| compound | symmetry | system | theory | remark | average electron effective mass [m_e] |
|---|---|---|---|---|---|
| CsICl6 | R-3 | -4.5% biaxial strain in the (0001) plane, other dimensions held | PBEsol+D3(BJ) | - | 1.02 |
| C8H12 | No. 15 | 2 GPa | rVV10 | doubtful: two programs disagree under rVV10 | 1.32 |